Computed values

Ga2Al4P3As3 in Cm | r2SCAN | a-axis length 20.46 Å | cell length b 3.940 Å | unit cell dimension c 6.820 Å | calculated density 3.620 g/cc | mean nearest-neighbor separation 2.390 Å | β angle of the conventional unit cell 109.4 deg
PtZrMoSe6 in P3m1 | rVV10 | DOS near EF (about ±0.2 eV) 0.293 states/eV per atom
cinnabar HgTe, -1.2% uniaxial strain along [0001] | PBEsol | E_onset (α = 10 μm⁻¹) 1.440 eV | spectral reflectance at 589 nm 56.24 % | RI at 589 nm 4.341 | extinction coefficient κ (λ = 589 nm) 3.340 | RI at 193 nm 1.181 | extinction coefficient κ (λ = 193 nm) 1.783; vs lab value: unstrained HgTe (F-43m): refractive index 3.7
SrCaInN in Cmcm | r2SCAN | DOS near EF (about ±0.2 eV) 0.284 states/eV per atom
Ag3PSe4 in P-43m | HSE06 (remark: doubtful) | calculated direct band gap 1.101 eV
CoSc2O in R-3m, -3% uniaxial strain along [0001] | PBEsol | DOS near EF (about ±0.2 eV) 0.655 states/eV per atom | Fermi-surface average of vF 3.341 10⁵ m/s | elastic strain energy 7.432 meV/atom | uniaxial stress σ (positive in tension) -6.290 GPa
SnGeO3 in R-3, -1% uniaxial strain along [11-20] | HSE06 | calculated direct band gap 3.924 eV
γ-MgH2 in Pbcn, +1.6% uniaxial strain along [010], other dimensions held | r2SCAN | hole effective mass mh* harmonically averaged over directions 1.195 m_e | elastic strain energy 0.576 meV/atom | uniaxial stress σ (positive in tension) 1.451 GPa